{"formula": "CsFeSb", "sg": "P4/nmm", "xc": "PBEsol+DMFT", "largest lasting moment of a d shell in the paramagnet [μB]": 1.654, "largest instantaneous moment of a d shell [μB]": 2.292, "mass enhancement of the quasiparticles": 3.054}
{"formula": "FeRh₂In", "sg": "P4/mmm", "xc": "RPA@PBEsol", "remark": "doubtful: it includes the strain energy of another functional's geometry", "formation energy [eV/atom]": -0.33}
{"formula": "Zr₄RuN₄", "sg": "I4/m", "xc": "r²SCAN", "volume [Å³/atom]": 12.8}
{"formula": "HfTeSe₄", "sg": "P2/m", "xc": "LAK", "mean electron effective mass [m_e]": 0.20}